{"compound": "tetragonal copper dialuminide (CuAl2)", "space_group": "I4/mcm", "system": "Pt dissolved, chemical potentials bounded by the elemental phases or spontaneous vacancy formation, competing compounds not considered", "method": "RPBE on r²SCAN geometries", "remark": "the same calculation in r2SCAN missed its lab check; this route is in doubt", "equilibrium activation energy Q for diffusion via Al vacancies in the Cu-rich limit, measured from its lowest-energy site [eV]": 2.28, "activation energy for Al-vacancy-mediated diffusion at equilibrium under Al-rich conditions, referenced to the most stable site [eV]": 3.18}